First-principles data

zinc cadmium phosphide (ZnCdP4) in Pc, shear strain of +3% between the [010] and [001] directions
functional: HSE06 hybrid DFT
calculated lowest direct band-gap energy E_dir: 2.470 eV

LuBS3 in C2/m, in the unit cell of LaBS3
functional: r2SCAN meta-GGA
lowest zone-center optical phonon frequency (negative if imaginary): 54.40 cm-1
average high-frequency dielectric constant: 6.271
mean long-wavelength refractive index: 2.504

lanthanum lutetium vanadium oxide (LaLuV2O8) in I-4m2
functional: DFT (PBEsol)
incompressibility: 129 GPa

hafnium tantalum tungsten silicide (Hf2TaWSi2) in P-4m2
functional: r2SCAN meta-GGA
volume: 17.2 Å³ per atom

strontium magnesium antimonide (Sr2MgSb2) in Cmc21
functional: PET-OMat-S (machine-learned potential)
formation energy: -0.92 eV/atom

lanthanum hafnium bismuth oxide (LaHfBiO6) in P312
functional: DFT (PBEsol)
elastic constant C13: 89.35 GPa
elastic constant C33: 131.2 GPa
elastic constant C44: 54.56 GPa
polycrystalline Poisson's ratio ν (Hill average): 0.328
polycrystalline P-wave velocity: 4.950 km s⁻¹
transverse elastic wave velocity in the polycrystal: 2.505 km s⁻¹

Pt-Au-Zn compound PtAuZn in I4mm
functional: r2SCAN meta-GGA
cell parameter a: 2.883 Å
c-axis length: 11.07 Å
D_calc: 16.51 g/cm^3
average nearest-neighbor distance: 2.652 Å

Lu-Ti-Al compound LuTiAl6 in P4/mmm
functional: AM05
electronic density of states near the Fermi level (within about 0.2 eV): 0.357 states/eV per atom

K2Li4AsSb in Pmm2
functional: r2SCAN meta-GGA
lowest zone-center optical phonon frequency (negative if imaginary): 65.99 cm-1

Rh-Co-Pt compound RhCo3Pt2 in P2/m
functional: TASK
net spin moment: 1.35 μB/atom

Au-Co-Ni compound Au10CoNi in I4/mmm
functional: DFT (PBEsol)
remark: not the ground state
transverse elastic wave velocity in the polycrystal: 1.324 km s⁻¹
θ_D^el: 177.6 K

sodium bismuth hafnium oxide (NaBiHf2O6) in Imm2, ε = +2% along [001], all other strain components zero
functional: GW (G0W0@r²SCAN)
calculated E_gap: 4.45 eV

Zr-Nb-Ir compound Zr2NbIr in Ama2, in the unit cell of Ta2NbIr
functional: r2SCAN meta-GGA
electron-phonon coupling constant λ: 0.649
electronic mean free path ℓ at 300 K: 2.694 nm

Mn-Al compound MnAl2 in P4/mmm
functional: DFT (PBEsol)
electronic density of states near the Fermi level (within about 0.2 eV): 0.555 states/eV per atom
average Fermi velocity: 3.776 10⁵ m/s
electron spin polarization in an energy window around E_F: -3.44 %
highest spin magnetic moment among all atomic sites: 1.378 μB

lithium tin fluoride (Li2SnF6) in P-31m, in the unit cell of Li2PbF6
functional: DFT (PBEsol)
lowest zone-center optical phonon frequency (negative if imaginary): 155.7 cm-1
average high-frequency dielectric constant: 2.250
mean long-wavelength refractive index: 1.500
n_e − n_o: 0.008

BeTe in P42/mnm, -2% uniaxial strain along [110]
functional: GFN1-xTB (tight binding)
volume: 22.4 Å³ per atom

SnGeSiO6 in P312
functional: HSE06 hybrid DFT
lowest zone-center optical phonon frequency (negative if imaginary): 219.8 cm-1

SrMn2NAs in Cmcm
functional: SevenNet-l3i5 (machine-learned potential)
lowest zone-center optical phonon frequency (negative if imaginary): 62.46 cm-1

zinc scandium indium nitride (ZnSc2InN) in P4/mmm
functional: DFT (PBEsol)
remark: without LO-TO splitting
maximum zone-center phonon frequency (no LO-TO splitting): 412 cm-1

rock-salt ScN, ε_biax = +3% in the (110) plane
functional: HSE06 hybrid DFT
calculated lowest direct band-gap energy E_dir: 1.821 eV
total energy per atom referenced to zero strain: 30.70 meV per atom
mean biaxial stress (tension positive): 13.85 GPa
measured: unstrained ScN (rock-salt, Fm-3m): smallest direct gap = 2.1 eV

Hf5ZrAuSn in Pmm2
functional: PET-OMat-S (machine-learned potential)
volume: 21.1 Å³ per atom

β-cristobalite AlPO4 in F-43m
functional: B3PW91
calculated lowest direct band-gap energy E_dir: 7.750 eV

barium indium gallium telluride (BaInGaTe4) in P-42m
functional: HSE06 hybrid DFT
calculated lowest direct band-gap energy E_dir: 1.428 eV

SrLa2Se2F4 in I4/mmm
functional: HSE06 hybrid DFT
calculated lowest direct band-gap energy E_dir: 2.222 eV